Relaxed structures from a DFT study of an O vacancy near the interface of amorphous HfO2 on monolayer WS2

They can include metastable forms and reference structures, such as a clean host or a free molecule. Learned potentials proposed many of the starting structures, and made any amorphous part.

A periodic cell (H16Hf92O191S64W32, charge +1, net moment 1 μB), relaxed in HSE06+D3(BJ):
395
Lattice="12.6809 10.9819 0 -12.6808 10.9819 0 0 0 19.6542" pbc="T T T"
S 1.285 1.41 1.535
S -3.464 4.143 1.534
S -0.294 4.145 1.53
S 2.861 4.149 1.549
S -5.068 6.9 1.515
S -1.883 6.887 1.506
S 1.288 6.899 1.519
S 4.433 6.915 1.542
S 7.614 6.901 1.508
S -9.803 9.659 1.524
S -6.653 9.656 1.543
S -3.474 9.666 1.537
S -0.288 9.659 1.504
S 2.876 9.662 1.528
S 6.026 9.663 1.549
S 9.21 9.667 1.522
S -8.239 12.395 1.535
S -5.068 12.392 1.521
S 1.284 12.393 1.54
S 4.44 12.398 1.541
S 7.61 12.395 1.522
S 10.802 12.401 1.546
S -6.653 15.132 1.524
S -3.462 15.123 1.53
S -0.292 15.125 1.532
S 6.026 15.133 1.53
S -1.881 17.869 1.499
S 1.291 17.877 1.518
S 4.436 17.895 1.548
S -0.285 20.64 1.496
S -1.879 12.4 1.551
S 2.862 15.131 1.555
W -1.87 8.725 3.046
W -1.87 19.707 3.036
W -0.295 0.485 3.079
W -1.88 3.249 3.093
W 1.281 3.234 3.099
W -6.646 5.988 3.076
W -3.479 5.987 3.061
W -0.297 5.984 3.068
W 2.865 5.986 3.086
W 6.034 5.989 3.068
W -8.231 8.739 3.09
W -5.069 8.726 3.068
W 1.287 8.73 3.063
W 4.448 8.738 3.09
W 7.615 8.728 3.062
W -9.819 11.48 3.091
W -6.65 11.482 3.086
W -3.484 11.487 3.078
W -0.296 11.467 3.085
W 2.862 11.481 3.096
W 6.031 11.485 3.09
W 9.198 11.486 3.073
W -8.229 14.222 3.088
W -5.063 14.225 3.068
W -1.88 14.231 3.094
W 1.281 14.217 3.103
W 4.452 14.223 3.095
W 7.618 14.225 3.072
W -3.478 16.969 3.054
W -0.296 16.966 3.066
W 2.865 16.968 3.09
W 1.288 19.711 3.058
S 1.269 1.396 4.637
S -3.48 4.167 4.627
S -0.298 4.173 4.638
S 2.875 4.158 4.644
S -5.057 6.903 4.618
S -1.896 6.9 4.597
S 1.284 6.904 4.625
S 4.458 6.9 4.63
S 7.624 6.904 4.61
S -9.824 9.642 4.632
S -6.639 9.648 4.64
S -3.465 9.621 4.58
S -0.293 9.622 4.602
S 2.858 9.64 4.635
S 6.045 9.645 4.638
S 9.218 9.621 4.574
S -8.232 12.394 4.642
S -5.069 12.403 4.631
S -1.901 12.385 4.633
S 1.268 12.379 4.641
S 4.449 12.394 4.648
S 7.617 12.401 4.632
S 10.782 12.383 4.629
S -6.638 15.148 4.622
S 6.044 15.146 4.63
S -3.482 15.152 4.624
S -0.3 15.158 4.639
S -1.897 17.885 4.591
S 1.282 17.889 4.624
S 4.457 17.885 4.635
S -0.294 20.603 4.595
S 2.874 15.142 4.65
H -3.654 10.103 6.696
H 9.032 10.117 6.695
H -1.405 18.423 6.949
H -1.391 7.431 6.95
H -3.672 3.414 7.168
O -10.199 13.013 7.246
O 2.483 13.023 7.235
H -3.68 14.385 7.158
O -0.799 10.653 7.284
O 11.883 10.664 7.28
O -0.638 13.553 7.346
O -0.626 2.575 7.354
O -0.534 7.513 7.378
O -3.54 10.773 7.373
O 9.144 10.787 7.374
O -0.544 18.504 7.368
H -6.391 16.418 7.462
H 6.295 16.408 7.458
O 1.595 4.766 7.641
O -5.949 6.283 7.573
O 6.71 6.301 7.58
Hf -1.969 12.172 7.56
Hf 10.717 12.183 7.567
O 1.585 15.75 7.63
O 3.632 6.625 7.667
O 3.627 17.597 7.662
O -8.383 9.791 7.844
O 4.302 9.798 7.84
O -7.361 14.868 7.82
O 5.323 14.868 7.823
O -3.748 13.795 7.922
O 8.943 13.805 7.931
O -10.783 9.78 7.977
O 1.899 9.775 7.978
Hf 3.592 4.738 8.312
Hf -9.592 11.5 8.336
Hf 3.088 11.505 8.321
O -7.515 12.069 8.269
O 5.167 12.079 8.275
Hf 1.03 13.843 8.34
Hf 3.587 15.71 8.301
Hf 1.042 2.856 8.351
O -1.668 4.994 8.373
Hf -0.034 9.287 8.425
O -1.689 15.995 8.355
Hf -0.038 20.275 8.416
O -5.122 8.968 8.511
O 7.552 8.984 8.506
Hf 0.102 5.824 8.587
Hf -9.44 8.223 8.646
Hf 0.091 16.81 8.576
Hf 3.246 8.23 8.654
Hf -6.104 13.573 8.673
Hf 6.581 13.579 8.684
Hf -6.708 10.208 8.858
Hf 5.972 10.222 8.862
O 1.286 7.518 9.089
O 1.28 18.506 9.077
O 1.046 1.125 9.322
Hf -5.48 7.037 9.28
Hf 7.189 7.055 9.283
O -5.192 11.649 9.269
O 7.494 11.663 9.276
O 1.039 12.099 9.302
O -1.979 8.832 9.435
Hf -3.583 10.045 9.425
Hf 9.098 10.056 9.424
O -1.984 19.82 9.425
O -3.576 6.417 9.463
O -2.226 11.693 9.457
O 10.457 11.703 9.464
O -3.594 17.409 9.459
O 2.971 3.216 9.613
Hf -3.07 4.396 9.633
O -7.388 8.068 9.587
O 5.287 8.094 9.606
O 2.952 14.189 9.603
O -5.208 15.359 9.586
Hf -3.08 15.386 9.621
O 7.485 15.362 9.595
O 0.587 4.258 9.925
O 0.548 15.239 9.891
O 3.686 5.557 10.203
O 3.718 16.511 10.194
O -9.523 11.164 10.343
O 3.164 11.171 10.325
O 0.445 9.698 10.382
O 0.432 20.698 10.372
O -0.487 6.535 10.472
O -6.736 13.511 10.539
O -0.484 17.529 10.468
O -1.566 3.184 10.61
O 5.957 13.52 10.556
O -1.585 14.174 10.599
O 3.052 8.294 10.78
O -6.905 10.557 10.789
O 5.796 10.568 10.8
O 3.056 19.265 10.768
O -4.228 8.526 10.883
O 8.446 8.539 10.874
Hf -2.464 7.342 10.963
O -4.138 13.614 11.044
Hf -2.468 18.327 10.951
O -6.189 6.21 11.109
O 6.472 6.212 11.101
O 8.56 13.627 11.065
Hf 0.883 7.929 11.198
Hf -11.509 11.511 11.21
Hf 1.166 11.51 11.188
Hf 0.875 18.936 11.189
Hf 4.607 6.979 11.328
O -3.809 10.914 11.334
O 8.881 10.922 11.34
Hf -2.384 12.548 11.332
Hf 4.619 17.954 11.307
O -2.416 5.334 11.411
Hf -5.584 12.035 11.438
Hf 10.309 12.542 11.354
O -2.42 16.321 11.389
Hf 2.93 4.005 11.477
Hf 7.113 12.046 11.453
Hf 2.969 14.96 11.474
Hf -0.482 4.659 11.645
Hf -5.849 15.127 11.57
Hf 6.86 15.137 11.59
Hf -0.48 15.653 11.638
Hf -8.647 10.185 11.873
Hf 4.05 10.201 11.855
O 1.495 5.439 12.02
O 1.527 16.37 11.982
O 1.787 2.312 12.127
O 1.807 13.272 12.12
O -0.634 0.765 12.233
O -1.029 8.242 12.152
O -0.635 11.755 12.208
O -1.042 19.235 12.152
O 4.872 4.229 12.315
O 4.905 15.212 12.322
O -7.461 8.591 12.508
O 5.188 8.602 12.539
O -10.615 10.225 12.498
O 2.087 10.254 12.494
Hf -4.406 9.295 12.787
Hf 8.281 9.291 12.785
O -3.385 7.399 13.033
O -4.494 15.651 13.044
O -3.396 18.371 13.004
O 1.53 18.849 13.04
O -4.481 4.68 13.085
O 1.543 7.885 13.061
O -8.144 11.606 13.068
O 4.553 11.592 13.087
O -5.821 13.399 13.06
O 6.874 13.403 13.081
O 3.76 6.531 13.172
O -5.555 10.86 13.189
O 7.142 10.863 13.202
O 3.784 17.507 13.163
O -2.867 12.678 13.315
O 9.823 12.674 13.338
O -0.364 3.617 13.413
O -0.358 14.558 13.379
O -2.717 9.838 13.554
O 9.971 9.818 13.551
O 2.768 4.051 13.723
O 2.803 14.999 13.706
O -0.475 17.124 13.654
O -0.446 6.2 13.781
Hf 1.768 6.096 14.04
Hf 1.807 17.046 13.995
Hf -1.609 7.969 14.083
Hf -1.487 11.358 14.144
Hf 1.341 13.587 14.148
Hf -1.615 18.908 14.072
Hf 1.327 2.602 14.169
O -6.634 5.959 14.245
O 6.024 5.966 14.207
Hf 11.197 11.331 14.167
Hf -7.646 7.744 14.349
Hf -4.142 13.993 14.293
Hf 8.558 14.001 14.322
Hf -4.598 6.291 14.443
Hf 5.012 7.741 14.377
O -5.48 8.314 14.422
O 7.202 8.304 14.408
Hf 1.632 9.477 14.354
Hf -4.619 17.252 14.396
Hf 1.616 20.42 14.392
Hf 4.63 4.494 14.455
O -0.391 9.625 14.527
Hf -6.777 11.881 14.452
Hf 5.925 11.878 14.468
Hf 4.66 15.456 14.457
O -0.424 20.543 14.587
O -10.98 11.514 14.68
O 1.734 11.51 14.721
O -9.113 9.096 14.852
O 3.543 9.096 14.96
O 4.796 13.485 15.15
O -2.675 17.143 15.134
Hf -1.097 4.773 15.241
O -2.645 6.196 15.192
O -7.873 13.506 15.15
Hf -1.101 15.761 15.165
O 0.958 15.535 15.335
O -0.228 1.761 15.375
O 0.962 4.574 15.389
O -0.21 12.76 15.362
O 1.39 18.507 15.386
O -2.481 3.272 15.499
O 3.442 5.896 15.5
O 1.299 7.657 15.466
O -5.135 12.754 15.549
O -2.481 14.25 15.468
O -4.87 15.499 15.517
O 3.454 16.799 15.497
O -4.837 4.545 15.561
O 7.539 12.78 15.578
O -6.963 10.299 15.677
O 5.762 10.297 15.711
O -2.448 11.522 15.84
O 10.205 11.502 15.84
O -2.636 8.705 15.916
O 9.862 8.702 15.915
O 2.277 2.582 16.128
O 2.283 13.571 16.145
O -7.443 7.801 16.385
O 5.311 7.792 16.395
O -0.695 17.549 16.388
O 7.883 6.892 16.485
O -4.805 6.964 16.528
O -0.678 6.424 16.602
Hf -5.625 8.911 16.602
Hf 7.186 8.865 16.58
O -7.397 15.527 16.605
O 5.291 15.456 16.636
O -11.025 9.663 16.655
Hf -11.385 11.692 16.731
Hf 1.3 11.743 16.739
Hf -8.786 9.502 16.862
Hf 4.071 9.532 16.906
Hf -1.446 13.081 17.035
Hf -1.444 2.062 17.073
Hf -8.429 13.427 17.105
Hf 4.252 13.489 17.107
Hf -2.511 18.076 17.119
O -0.821 4.022 17.207
Hf -2.494 7.109 17.17
O -4.565 10.496 17.17
O 8.1 10.528 17.213
O -0.848 15.081 17.16
Hf 0.826 18.714 17.244
Hf 1.255 3.95 17.341
Hf 0.799 7.622 17.339
O 3.289 11.425 17.323
O -9.324 11.508 17.306
Hf 1.226 14.987 17.305
Hf -5.468 16.036 17.34
Hf -5.468 5.072 17.371
Hf -2.371 10.177 17.379
Hf 10.261 10.174 17.384
O -0.526 11.063 17.398
O 12.079 11.1 17.444
Hf 3.829 6.001 17.466
Hf -4.909 12.515 17.514
Hf 7.737 12.534 17.546
Hf 3.802 16.984 17.466
O 3 8.012 17.727
O 3.062 18.895 17.825
O 1.693 5.893 17.936
O -6.854 12.544 17.916
O 5.772 12.54 17.916
O 1.62 16.916 17.86
O -1.086 19.431 17.935
O 0.6 2.18 18.05
O -1.015 8.448 17.991
O 0.541 13.209 18.015
O 3.289 3.994 18.05
O -4.827 14.398 18.131
O 3.242 15.001 18.068
O 5.782 9.332 18.192
O -7.033 9.458 18.157
O -2.892 12.233 18.203
O 9.742 12.262 18.215
O 7.792 14.414 18.19
O -3.511 5.644 18.262
O -3.619 8.53 18.32
O 8.947 8.484 18.268
O -3.509 16.633 18.255
O -7.016 6.083 18.535
O 5.684 6.083 18.543
H -6.858 10.331 18.528
H -3.144 4.87 18.695
H 6.015 10.116 18.697
H -3.14 15.857 18.681
H 5.873 6.877 19.049
H -6.854 6.845 19.096
H 8.78 8.33 19.199
H -3.692 8.431 19.27

A periodic cell (H16Hf92O191S64W32), relaxed in HSE06+D3(BJ):
395
Lattice="12.6809 10.9819 0 -12.6808 10.9819 0 0 0 19.6542" pbc="T T T"
S 1.271 1.37 1.538
S -3.475 4.104 1.532
S -0.306 4.105 1.532
S -1.895 6.85 1.504
S -5.079 6.862 1.513
S 1.277 6.858 1.52
S 4.422 6.875 1.547
S 7.602 6.864 1.515
S -9.817 9.62 1.527
S -6.665 9.616 1.544
S -3.485 9.626 1.534
S -0.299 9.618 1.502
S 2.865 9.62 1.527
S 6.016 9.617 1.547
S 9.195 9.628 1.542
S -8.253 12.356 1.536
S -5.08 12.354 1.521
S -1.891 12.361 1.548
S 1.272 12.352 1.536
S 4.429 12.356 1.538
S 7.601 12.354 1.525
S -6.666 15.095 1.525
S -3.475 15.088 1.53
S -0.305 15.088 1.53
S 6.015 15.094 1.526
S -1.895 17.834 1.506
S 1.277 17.841 1.519
S 4.423 17.856 1.546
S -0.301 20.601 1.505
S 2.848 4.109 1.55
S 10.789 12.36 1.552
S 2.848 15.092 1.55
W -1.882 8.686 3.045
W -1.882 19.668 3.049
W -0.308 0.446 3.086
W -1.893 3.211 3.095
W 1.268 3.195 3.101
W -6.659 5.949 3.072
W -3.49 5.948 3.059
W -0.309 5.945 3.068
W 2.852 5.946 3.088
W 6.022 5.949 3.073
W -8.243 8.699 3.09
W -5.08 8.688 3.068
W 1.275 8.69 3.062
W 4.437 8.699 3.092
W 7.6 8.687 3.072
W -9.831 11.44 3.094
W -6.662 11.442 3.086
W -3.495 11.448 3.077
W -0.308 11.428 3.083
W 2.849 11.441 3.093
W 6.019 11.443 3.089
W 9.186 11.449 3.083
W -8.241 14.183 3.089
W -5.075 14.186 3.068
W -1.893 14.193 3.092
W 1.268 14.177 3.1
W 4.439 14.183 3.09
W 7.606 14.186 3.071
W -3.49 16.93 3.06
W -0.308 16.927 3.068
W 2.853 16.928 3.087
W 1.275 19.672 3.063
S 1.258 1.358 4.642
S -3.493 4.13 4.626
S -0.311 4.136 4.638
S 2.863 4.119 4.646
S -5.07 6.863 4.616
S -1.908 6.862 4.597
S 1.271 6.866 4.626
S 4.445 6.861 4.633
S 7.611 6.862 4.617
S -9.834 9.602 4.635
S -6.651 9.608 4.64
S -3.477 9.584 4.581
S -0.306 9.584 4.601
S 2.845 9.602 4.635
S 6.029 9.607 4.643
S 9.203 9.582 4.586
S -1.911 12.349 4.631
S 1.256 12.34 4.64
S 10.771 12.349 4.635
S -8.243 12.355 4.643
S -5.08 12.363 4.63
S 4.436 12.355 4.644
S 7.6 12.364 4.635
S -6.651 15.106 4.625
S -3.493 15.11 4.625
S -0.311 15.117 4.637
S 2.862 15.102 4.646
S 6.029 15.107 4.626
S -1.908 17.842 4.599
S 1.271 17.847 4.626
S 4.445 17.844 4.632
S -0.304 20.566 4.605
H -3.653 10.114 6.697
H 9.03 10.11 6.696
H -1.422 7.436 6.976
H -1.415 18.43 6.976
H -3.671 3.412 7.161
O -10.203 13.021 7.244
O 2.484 13.026 7.231
H -3.673 14.394 7.159
O -0.799 10.664 7.274
O 11.888 10.663 7.284
O -0.629 13.559 7.346
O -0.631 2.576 7.354
O -0.551 7.521 7.371
O -3.538 10.788 7.371
O 9.146 10.783 7.37
O -0.545 18.509 7.375
H -6.389 16.416 7.466
H 6.297 16.422 7.468
O 1.59 4.77 7.638
O -5.957 6.303 7.578
O 6.724 6.295 7.572
Hf -1.965 12.184 7.564
Hf 10.717 12.179 7.566
O 1.594 15.759 7.63
O 3.627 6.623 7.667
O 3.631 17.615 7.662
O -8.381 9.806 7.846
O 4.3 9.804 7.833
O -7.36 14.874 7.825
O 5.325 14.879 7.818
O -3.739 13.803 7.923
O 8.939 13.802 7.923
O -10.78 9.787 7.982
O 1.897 9.787 7.966
Hf 3.588 4.735 8.314
Hf -9.593 11.512 8.341
Hf 3.088 11.511 8.325
O -7.517 12.084 8.281
O 5.168 12.084 8.266
Hf 1.04 13.85 8.341
Hf 3.594 15.727 8.305
Hf 1.035 2.863 8.356
O -1.682 5.014 8.358
Hf -0.037 9.295 8.415
O -1.679 15.995 8.353
Hf -0.033 20.277 8.429
O -5.126 8.988 8.508
O 7.557 8.984 8.504
Hf 0.096 5.831 8.586
Hf 3.241 8.236 8.642
Hf 0.097 16.815 8.581
Hf -9.436 8.236 8.655
Hf -6.099 13.584 8.687
Hf 6.583 13.584 8.678
Hf -6.711 10.224 8.87
Hf 5.971 10.223 8.857
O 1.28 7.533 9.073
O 1.285 18.51 9.079
O 1.049 1.126 9.324
Hf -5.482 7.058 9.284
Hf 7.198 7.053 9.277
O -5.19 11.666 9.273
O 7.492 11.664 9.267
O 1.054 12.113 9.305
O -1.983 8.844 9.425
Hf -3.584 10.061 9.427
Hf 9.096 10.058 9.426
O -1.981 19.828 9.429
O -3.582 6.434 9.46
O -2.222 11.705 9.46
O 10.458 11.703 9.461
O -3.58 17.416 9.454
O 2.957 3.213 9.612
Hf -3.071 4.41 9.629
O -7.388 8.092 9.595
O 5.292 8.089 9.581
O 2.962 14.205 9.6
O -5.196 15.369 9.588
Hf -3.071 15.393 9.623
O 7.484 15.369 9.587
O 0.553 4.265 9.903
O 0.56 15.247 9.899
O 3.711 5.538 10.201
O 3.713 16.532 10.193
O -9.514 11.165 10.346
O 3.169 11.17 10.328
O 0.436 9.723 10.365
O 0.446 20.691 10.383
O -0.479 6.553 10.473
O 5.951 13.526 10.544
O -0.486 17.531 10.466
O -1.578 3.197 10.609
O -6.728 13.527 10.552
O -1.577 14.18 10.6
O 3.055 8.294 10.761
O -6.891 10.572 10.804
O 5.788 10.569 10.79
O 3.056 19.272 10.777
O -4.229 8.543 10.877
O 8.45 8.54 10.876
Hf -2.463 7.354 10.96
O 8.551 13.627 11.049
Hf -2.465 18.335 10.958
O -6.192 6.222 11.103
O 6.486 6.219 11.097
O -4.129 13.631 11.051
Hf 0.878 7.964 11.191
Hf -11.505 11.51 11.215
Hf 1.175 11.521 11.197
Hf 0.882 18.924 11.201
Hf -8.064 6.983 11.32
Hf 4.617 6.987 11.305
O -3.806 10.93 11.336
O 8.875 10.927 11.333
Hf -2.377 12.555 11.343
Hf 10.304 12.552 11.344
O -2.415 5.348 11.397
Hf 7.102 12.049 11.444
O -2.419 16.327 11.394
Hf 2.968 3.987 11.49
Hf -5.578 12.052 11.456
Hf 2.959 14.98 11.474
Hf -5.824 15.143 11.587
Hf 6.852 15.142 11.581
Hf -0.48 15.656 11.645
Hf -0.477 4.674 11.652
Hf -8.637 10.202 11.887
Hf 4.042 10.2 11.87
O 1.52 5.394 12
O 1.519 16.405 11.983
O 1.808 2.301 12.128
O -1.037 8.267 12.147
O 1.803 13.293 12.111
O -1.037 19.241 12.146
O -0.634 0.774 12.218
O -0.633 11.759 12.211
O -7.777 15.21 12.325
O 4.897 15.226 12.313
O -7.458 8.604 12.515
O 5.22 8.602 12.504
O -10.597 10.248 12.516
O 2.078 10.245 12.482
Hf -4.402 9.303 12.789
Hf 8.277 9.302 12.786
O -3.389 7.404 13.016
O 1.535 7.872 13.039
O -3.39 18.386 13.017
O -4.481 4.685 13.062
O 3.778 6.533 13.146
O -8.113 11.625 13.07
O 4.558 11.624 13.055
O -5.8 13.419 13.072
O 6.872 13.416 13.065
O -4.475 15.672 13.068
O 1.534 18.869 13.053
O -5.535 10.877 13.206
O 7.138 10.874 13.192
O 3.779 17.523 13.165
O -2.858 12.69 13.323
O 9.822 12.686 13.324
O -0.359 3.595 13.395
O -0.356 14.58 13.384
O -2.712 9.838 13.546
O 9.967 9.838 13.547
O 2.803 4.031 13.716
O -0.466 6.17 13.693
O 2.797 15.017 13.701
O -0.466 17.149 13.695
Hf 1.799 6.089 14.009
Hf 1.799 17.059 14.009
Hf -1.609 7.957 14.079
Hf -1.609 18.938 14.077
Hf 1.344 2.607 14.168
O -6.639 5.965 14.224
O 6.047 5.962 14.214
Hf -1.48 11.355 14.152
Hf 11.198 11.354 14.158
Hf 1.339 13.59 14.157
Hf 5.032 7.741 14.346
Hf -4.118 14.017 14.312
Hf 8.558 14.011 14.306
Hf -4.605 6.295 14.424
Hf -7.638 7.753 14.36
O -5.478 8.322 14.416
O 7.196 8.322 14.413
Hf 1.625 9.466 14.384
Hf -4.602 17.283 14.43
Hf 1.626 20.437 14.409
Hf 4.659 4.485 14.467
Hf -6.756 11.89 14.473
Hf 5.918 11.893 14.454
Hf 4.654 15.467 14.463
O -0.407 20.583 14.55
O -0.409 9.602 14.553
O -10.953 11.53 14.698
O 1.719 11.522 14.676
O 3.573 9.098 14.834
O -9.102 9.101 14.865
Hf -1.091 4.791 15.2
O -2.66 6.186 15.159
O -7.863 13.503 15.168
O 4.806 13.497 15.152
Hf -1.09 15.776 15.207
O -2.653 17.18 15.166
O 0.965 15.536 15.348
O -0.217 1.772 15.37
O 0.966 4.575 15.35
O 1.358 7.592 15.411
O -0.218 12.747 15.354
O 1.365 18.522 15.398
O -2.473 3.286 15.479
O -4.846 4.542 15.538
O 3.454 5.867 15.481
O -2.467 14.268 15.48
O -4.836 15.537 15.547
O 3.455 16.822 15.497
O -5.13 12.79 15.565
O 7.545 12.779 15.555
O -6.952 10.312 15.69
O 5.723 10.313 15.676
O -2.463 11.525 15.833
O 10.212 11.53 15.834
O -2.712 8.71 15.899
O 10.001 8.715 15.905
O 2.288 2.602 16.133
O 2.284 13.559 16.122
O -7.416 7.818 16.389
O 5.241 7.8 16.38
O -0.679 6.531 16.468
O -4.812 6.944 16.503
O 7.868 6.965 16.513
O -0.662 17.49 16.491
Hf -5.592 8.911 16.612
Hf 7.066 8.914 16.601
O -7.377 15.526 16.614
O 5.3 15.494 16.621
O -11.006 9.678 16.667
Hf -11.369 11.713 16.741
Hf 1.313 11.669 16.706
Hf 3.909 9.534 16.829
Hf -8.766 9.513 16.872
Hf -1.433 2.095 17.058
Hf -2.495 7.114 17.139
Hf -1.415 13.059 17.052
Hf 4.245 13.436 17.11
Hf -8.423 13.454 17.124
Hf -2.465 18.108 17.148
O -0.824 4.082 17.18
O -4.579 10.535 17.18
O 8.1 10.514 17.183
O -0.822 15.044 17.185
Hf 1.256 3.994 17.316
Hf 0.831 7.734 17.272
O -9.314 11.527 17.325
O 3.329 11.496 17.323
Hf 1.25 14.946 17.316
Hf 0.865 18.7 17.276
Hf -5.466 5.074 17.352
Hf 3.819 6.03 17.449
Hf -2.396 10.18 17.365
Hf 10.295 10.189 17.373
O -0.559 11.072 17.402
O 12.097 11.125 17.439
Hf -5.461 16.076 17.357
Hf 7.763 12.534 17.52
Hf -4.903 12.552 17.531
Hf 3.818 16.961 17.471
O 3.013 7.98 17.768
O 3.084 18.892 17.824
O 1.669 5.939 17.872
O 5.812 12.542 17.923
O -6.85 12.568 17.94
O 1.67 16.888 17.876
O 0.583 2.225 18.035
O -1.067 8.46 17.969
O 0.576 13.171 18.024
O -1.011 19.45 17.956
O 3.28 4.024 18.056
O 3.272 14.963 18.068
O 5.665 9.441 18.161
O -7.012 9.467 18.165
O -2.899 12.254 18.209
O 9.759 12.266 18.206
O -4.84 14.436 18.163
O 7.824 14.416 18.16
O -3.503 5.659 18.256
O -3.7 8.522 18.274
O 9.055 8.533 18.308
O -3.49 16.653 18.252
O -6.999 6.083 18.545
O 5.675 6.111 18.543
H -6.831 10.346 18.519
H 5.851 10.305 18.547
H -3.124 15.859 18.646
H -3.133 4.875 18.666
H -6.836 6.86 19.085
H 5.847 6.893 19.072
H -3.805 8.413 19.22
H 8.971 8.412 19.253
